Within r²SCAN, a neutral Hf antisite on the Sc site (Hf<sub>Sc</sub>) in ScHfN<sub>2</sub> (space group R-3m) (cell size N<sub>atoms</sub> = 28) (remark: doubtful) is found to have a near-Fermi-level density of states (DOS, window half-width ≈ 0.4 eV) of 0.214 states/eV per atom. NaCNS (space group Pnma) was studied in HSE06, where its calculated largest energy gap near the Fermi level equals 5.371 eV and its calculated ε(lowest unoccupied) − ε(highest occupied) equals 5.371 eV. Within PBEsol, LaCrCl5F (space group I4mm) is found to have a highest Γ-point phonon frequency of the simulation cell of 449.2 cm⁻¹ and a largest single-site spin moment (m<sub>max</sub>) of 2.470 Bohr magnetons. The (0001) surface of AgCu8 (space group R-3) (18.8 Å film) was studied in BLYP, where its work function φ equals 4.32 eV. Ba<sub>2</sub>PN<sub>3</sub> (space group Cmcm) was studied in PBEsol, where its V/N equals 17.0 Å3/atom. Within HISS, MgCo (space group Fd-3m) is found to have a near-Fermi-level density of states (DOS, window half-width ≈ 0.4 eV) of 0.375 states/eV per atom, an electron spin polarization in an energy window around E<sub>F</sub> of -21.17 % and a largest single-site spin moment (m<sub>max</sub>) of 2.079 Bohr magnetons. Within PBEsol+DMFT, a (101) film of NbIr (about 9 Å thick, with Ta for the outermost Nb) is found to have a largest paramagnetic-state d-shell local moment at long times of 0.080 Bohr magnetons, a maximum equal-time d-shell moment of 1.708 Bohr magnetons and a mass enhancement factor of 1.029. An Al-on-Cu substitution (Al<sub>Cu</sub>) in tetragonal SrCuO<sub>2</sub> (doped with 12.5% aluminum) was studied in PBEsol+DMFT, where its largest paramagnetic-state d-shell local moment at long times equals 0.566 Bohr magnetons and its maximum equal-time d-shell moment equals 0.921 Bohr magnetons. RbIn<sub>3</sub> (space group I-4m2) was studied in PET-MAD-S 1.6 (machine-learned potential), where its V/N equals 34.2 Å3/atom. Within PBEsol, a (110) film of LiNi2Si (about 10 Å thick, with Cu for the outermost Li) is found to have a work function φ of 5.07 eV. FeCo<sub>5</sub>Pt<sub>4</sub> (space group Amm2) was studied in PBEsol+DMFT, where its largest paramagnetic-state d-shell local moment at long times equals 2.283 Bohr magnetons and its maximum equal-time d-shell moment equals 2.640 Bohr magnetons. Within optB88-vdW, ScTi2PtN (space group I4/mcm) is found to have a near-Fermi-level density of states (DOS, window half-width ≈ 0.2 eV) of 0.463 states/eV per atom. Within HSE06, α-magnesium sesquicarbide is found to have a calculated energy gap of 2.45 eV. Within HSE06, a neutral Al vacancy defect (Vac<sub>Al</sub>) (site 4 of 4) in CaMg<sub>3</sub>Al<sub>8</sub> (space group P3m1) (cell size N<sub>atoms</sub> = 36) is found to have a near-Fermi-level density of states (DOS, window half-width ≈ 0.4 eV) of 0.388 states/eV per atom. Within r²SCAN, a freestanding sheet of Y<sub>2</sub>OBr<sub>2</sub> (space group C2/m) (2-layer stack) is found to have a conduction band minimum below the vacuum level of 4.21 eV. The (110) surface of Co3Al (space group Fm-3m) (5.9 Å film) was studied in HISS (remark: doubtful: it includes the strain energy of another functional's geometry), where its surface energy equals 1.71 J m-2.